{"formula": "Si(100)-2×1:H, with a single H on every dimer atom", "case": "reaction Si-H* + SiH3Cl → Si-Cl* + SiH4, 1.18 nm² supercell", "xc": "ωB97M-V//r²SCAN+rVV10", "remark": "r2SCAN+rVV10 missed its lab check on barriers", "Ea from the adsorbed state [eV]": 1.85, "transition-state energy relative to the separated reactants [eV]": 1.51}
{"formula": "SiO2(101) (α-cristobalite, 4.9 single silanols/nm²)", "case": "reaction O-H* + GeMe4 → O-GeMe3* + CH4 (first ligand exchange), 1.63 nm² supercell", "xc": "HSE06-D3(BJ)//r²SCAN+rVV10 with a CCSD(T) cluster correction", "remark": "r2SCAN+rVV10 missed its lab check on barriers", "Ea (from the adsorbed state) [eV]": 1.87, "transition-state energy relative to the separated reactants [eV]": 1.36, "activation barrier for the reverse reaction, starting from the adsorbed products [eV]": 2.74, "overall ΔE‡ including the desorption step (greatest rise from any state to any that follows it) [eV]": 1.87}
{"formula": "clean Si(001) (2×1) with two atomic layers of Ge on top", "case": "reaction GeH4(g) → GeH3* + H* (dissociative adsorption) at the two atoms of one dimer (bare Ge and bare Ge), 2.36 nm² surface cell", "xc": "r²SCAN+rVV10", "remark": "this method missed its lab check on barriers", "activation barrier from the adsorbed state [eV]": 0.68, "transition-state energy relative to the separated reactants [eV]": 0.30, "activation energy for the back reaction [eV]": 1.97, "overall energy barrier (largest rise from any state to a later one) [eV]": 0.68}
{"formula": "beta-Si3N4 (0001) surface bearing 6.0 NH2 and 6.0 NH per nm²", "case": "etch step (*N)2SiF2 + NH3(g) → (*N)SiF2(NH2) + *NH (NH3 breaking the Si-N back bond; once the site has reacted with 1 HF; the site also has a dative bond to *NH2), 1.50 nm² surface cell", "xc": "r²SCAN+rVV10", "remark": "this method missed its lab check on barriers", "intrinsic activation energy (relative to the adsorbed reactant) [eV]": 1.47, "transition-state energy relative to the separated reactants [eV]": 1.03}